Computed values

Q: What does HSE give for cubic AgIn5S8 [F-43m]?
A: The electronic permittivity is 6.58, the refractive index is 2.57, the birefringence is 0.000, the reflectance below the gap is 0.193 and the electronic polarisability is 50.0 Å³ per formula unit.